[LDA] CrCu2Se4, Bi_Cu defect in a sheet, 1 out of 8: electron work function = 5.09 eV
[r²SCAN] GaMoNbTi (P4mm), neutral Ti_Nb defect, 32 atoms per supercell: near-Fermi-level density of states (DOS, window half-width ≈ 0.4 eV) = 0.500 states/eV per atom
[r²SCAN] Mg2B (P-3m1), (11-20) surface, 6.3 Å film: average nearest-neighbor distance = 2.367 Å, z_max − z_min of the slab's atomic positions = 5.100 Å, shortest nearest-neighbor distance = 1.609 Å
[HSE06] ordered MgS0.5Te0.5 (I-42d): computed direct band gap = 3.354 eV
[r²SCAN] Al7Co (P2/m), Ga_Al defect (site 2 of 5), 1 out of 28: lattice parameter a = 4.675 Å, cell parameter along the b axis = 2.813 Å, lattice constant c = 9.057 Å, average distance from the dopant site to its 12 nearest neighbors = 2.827 Å, relative change in volume per atom = 0.088 %
[r²SCAN] Fe5Ni3PdPt (P4mm), (110) surface, film thickness 5.5 Å: electron work function = 4.69 eV
[PBEsol] BGa2Mn2Y2 (C2/m): θ_D^el = 404.0 K
[r²SCAN] AsBi3Ir4S4 (R3): volume = 19.0 A^3/atom
[rev-vdW-DF2] TiHf2TaSe8 (C2/m): volume = 23.2 A^3/atom
[PBEsol] CuMg3Sc4 (P4/mmm), Cd_Mg defect (13-fold site), 1 out of 12: energy of substitution = -0.63 eV
[HISS] GaIr2Ti8 (C2/m), (110) surface, film thickness 8.2 Å (remark: doubtful: it includes the strain energy of another functional's geometry): E_surf = 2.21 J/m^2
[LDA] chalcopyrite AgAlS2, Sn_Ag defect, 1 out of 8 (remark: doubtful: it includes the strain energy of another functional's geometry): energy of substitution = 2.27 eV
[r²SCAN] BrI2La, Se_Br defect in a sheet, 1 out of 8: electron affinity χ = 5.58 eV
[TM] Al2GaZr (P4/mmm), neutral V_Zr defect, 32-atom supercell, elemental reference states (remark: doubtful: it includes the strain energy of another functional's geometry): formation energy = 1.90 eV
[r²SCAN+rVV10] O6ScY3 (R-3), Mo_Y defect, 1 out of 12: total spin magnetic moment of the cell = 3 Bohr magnetons, maximum local spin moment = 1.966 Bohr magnetons
[HSE06] Ag6Al6LaY2 (Fmmm): near-Fermi-level density of states (DOS, window half-width ≈ 0.4 eV) = 0.419 states/eV per atom, ΔE_mix vs. I4/mmm YAg2Al2 and I4/mmm LaAg2Al2 = 0.186 meV atom⁻¹
[r²SCAN] AsBaPRu2 (I4mm), Pb_As defect, 1 out of 5: lattice parameter a = 4.118 Å, lattice constant c = 12.43 Å, average distance from the dopant site to its 4 nearest neighbors = 2.675 Å, relative change in volume per atom = 1.884 %
[AM05] monazite-type CaSeO4 (P21/c): computed widest band gap in the vicinity of the Fermi level = 3.679 eV, computed gap between the highest occupied and lowest unoccupied levels = 3.679 eV
[r²SCAN] HfInIr2 (I4/mmm): lattice parameter a = 4.316 Å, lattice constant c = 7.237 Å, ρ = 16.70 g/cm³, average nearest-neighbor distance = 2.816 Å, shortest nearest-neighbor distance = 2.816 Å
[optB86b-vdW] Hg2MgS3 (Imm2), (010) surface, film thickness 18.4 Å (remark: doubtful: it includes the strain energy of another functional's geometry): E_surf = 0.38 J/m^2
[PET-MAD-S 1.6 (machine-learned potential)] Br2I2O3W2 (P1) (remark: doubtful: it includes the strain energy of another functional's geometry): ΔE_mix vs. C2/m W2O3I4 and C2/m W2O3Br4 = -0.122 meV atom⁻¹
[PBEsol] AgBiIn (F-43m): volume = 26.1 A^3/atom
[PBEsol] D019 Ir3Mo, (10-10) surface, film thickness 9.5 Å: electron work function = 5.01 eV
[r²SCAN] Cu6GeZn5 (P2/m): near-Fermi-level density of states (DOS, window half-width ≈ 0.4 eV) = 0.251 states/eV per atom